Simulation summary

According to DFT-r2SCAN, the (001) facet of NbSn2 (space group I4/mmm, tetragonal) (18.5 Å slab) has an average nearest-neighbor distance of 2.947 Å, a distance between the top and bottom atomic planes of the slab of 16.71 Å and a shortest interatomic distance of 2.904 Å. According to optB88-vdW, v(Zn)^{0} in BaCaInZn (space group F-43m, cubic) (32-atom supercell, elemental reference states) (remark: doubtful: it includes the strain energy of another functional's geometry) has a formation enthalpy of 0.73 eV. At the DFT-HSE06 level, MgCdZnSe3 (space group P63mc) shows a calculated width of the largest electronic gap close to EF of 2.123 eV and a calculated E_LUMO − E_HOMO of 2.123 eV. According to DFT-r2SCAN, Ti substituting for Ca in cubic antiperovskite Ca3GeO (space group Pm-3m) (1 in 24) has an a-axis lattice constant of 4.684 Å, a doped-site bond distance d_avg, averaged over the 2 nearest neighbours of 2.224 Å and a per-atom volume change ΔV/V0 of -1.356 %. According to DFT-HSE06, P substituting for N in Sc3SnN2 (space group P63/mmc) (1 in 12) has a substitutional energy of 2.08 eV. At the DFT-r2SCAN level, FeMnO6Sr2 (space group P4/mmm, tetragonal) (remark: doubtful) shows an electron spin polarization in an energy window around EF of 40.28 %. At the LC-ωPBE level, Pb(Sc) (site 2 of 3) in Al2InN6Sc3 (space group Pm, monoclinic) (1-in-12 replacement) (remark: doubtful) shows a calculated width of the largest electronic gap close to EF of 5.354 eV. At the r2SCAN+rVV10 level, manganese(IV) chloride (space group P2/c, monoclinic) shows a maximum local spin moment of 2.827 μB.